Computed values

Calculations on the reaction Mo(NMe2)4 → Mo(NMe2)3* + NMe2* (Mo(NMe2)4 = tetrakis(dimethylamido)molybdenum) at a full inhibitor layer of acetylacetone (enol) (bound by Hacac → C5H7O2* + ½ H2; 2.7 per nm²), less one molecule per cell, on bare W(110) (1.48 nm² cell, gas at 10 Pa) with transition-state theory on r2SCAN+rVV10 (remark: not checked against measurements; from a constrained structure, not a true saddle; the top may be a constrained point on the way into the layer; with estimated vibrations) yield a log10 of the frequency factor for reaction of the adsorbed molecule in s⁻¹ at 250 °C of 9.0 and a log10 k_fwd (k_fwd in s⁻¹, adsorbed reactant) at 250 °C of -1.6.